Computed values

amorphous Ga-Zn mixed oxide with a molar Ga-to-Zn ratio of 2:1, O atom (bonded to 2 Ga and 1 Zn; 3.01 Å from the defect) at an O vacancy (charge +2; the missing O was bonded to 2 Ga and 1 Zn; nearest metals Zn at 1.9 Å, Ga at 2.5 Å, Ga at 2.8 Å, Ga at 2.8 Å and Ga at 3.2 Å) by HSE06 on r²SCAN geometries (remark: such values missed their lab check; a learned potential made the glass) → ¹⁷O quadrupole coupling C_Q (eQV_zz/h) 5.90 MHz
amorphous In-Ga-Zn oxide (In:Ga:Zn = 3:2:1), O atom (bonded to 2 In and 1 Ga at 1.86 to 2.09 Å), defect-free, quenched sample 6 by HSE06 on r²SCAN geometries (remark: such values missed their lab check; a learned potential made the glass) → ¹⁷O quadrupole coupling C_Q (eQV_zz/h) 5.21 MHz
amorphous In-Ga-Zn oxide (In:Ga:Zn = 1:2:1), O atom (bonded to 1 In, 1 Ga and 1 Zn; 3.04 Å from the defect) at an O vacancy holding one H (charge +1; as H on metal; the missing O was bonded to 1 In and 2 Ga; nearest metals Ga at 1.9 Å, In at 2.1 Å, Ga at 2.4 Å, Zn at 2.8 Å and In at 3.6 Å) by DFT (r2SCAN) (remark: such values missed their lab check; a learned potential made the glass) → ¹⁷O quadrupole coupling C_Q (eQV_zz/h) 6.08 MHz, quadrupolar asymmetry 0.58
amorphous indium gallium zinc oxide with an atomic ratio of In:Ga:Zn = 3:1:1, O atom (bonded to 1 Ga and 2 Zn; 3.15 Å from the defect) at an O vacancy holding one H (charge +1; as H on metal; the missing O was bonded to 2 In and 2 Zn; nearest metals Zn at 1.9 Å, Zn at 1.9 Å, In at 2.1 Å, In at 2.5 Å and Zn at 3.7 Å) by DFT (r2SCAN) (remark: such values missed their lab check; a learned potential made the glass) → ¹⁷O quadrupole coupling C_Q (eQV_zz/h) 5.25 MHz, quadrupolar asymmetry 0.56
amorphous indium gallium zinc oxide with an atomic ratio of In:Ga:Zn = 1:4:1, O atom (bonded to 2 Ga and 1 Zn; 2.85 Å from the defect) at an O vacancy holding one H (charge -1; as H on metal; the missing O was bonded to 1 In and 2 Ga; nearest metals In at 1.7 Å, Ga at 1.9 Å, Ga at 1.9 Å, Ga at 3.2 Å and Ga at 3.6 Å) by HSE06 on r²SCAN geometries (remark: such values missed their lab check; a learned potential made the glass; metals trap two of the electrons, and in HSE06 such forms are almost never as stable as charge +1; the sign means little, as η is near 1) → ¹⁷O quadrupole coupling C_Q (eQV_zz/h) -5.04 MHz
amorphous indium gallium zinc oxide with an atomic ratio of In:Ga:Zn = 1:3:6, O atom (bonded to 1 Ga and 3 Zn; 3.84 Å from the defect) at an O vacancy with one H 4.2 Å away (charge -1; as H on metal; the missing O was bonded to 1 Ga and 3 Zn; the metals nearest to the vacant site are Zn at 1.4 Å, Zn at 1.4 Å, Zn at 1.6 Å, Zn at 3.4 Å and Zn at 3.4 Å) by HSE06 on r²SCAN geometries (remark: such values missed their lab check; a learned potential made the glass; metals trap two of the electrons, and in HSE06 such forms are almost never as stable as charge +1) → ¹⁷O quadrupole coupling C_Q (eQV_zz/h) -3.10 MHz
In2O3 (amorphous), O atom (bonded to 3 In; 3.17 Å from the defect) at interstitial H (charge +1; as a hydroxyl; nearest metals In at 2.6 Å, In at 2.7 Å, In at 3.1 Å, In at 3.3 Å and In at 3.4 Å) by LAK on r²SCAN geometries (remark: such values missed their lab check; a learned potential made the glass; includes a lasting rearrangement of the glass; the sign means little, as η is near 1) → ¹⁷O quadrupole coupling C_Q (eQV_zz/h) 3.55 MHz
InGaZnO4 (amorphous), O atom (bonded to 2 In and 2 Zn; 3.22 Å from the defect) at an O vacancy with one H 3.5 Å away (charge -1; as H on metal; the missing O was bonded to 3 In and 1 Ga; the metals nearest to the vacant site are In at 1.6 Å, In at 1.8 Å, In at 2.2 Å, Zn at 3.5 Å and Ga at 3.6 Å) by LAK on r²SCAN geometries (remark: such values missed their lab check; a learned potential made the glass; metals trap two of the electrons, and in HSE06 such forms are almost never as stable as charge +1) → ¹⁷O quadrupole coupling C_Q (eQV_zz/h) -2.25 MHz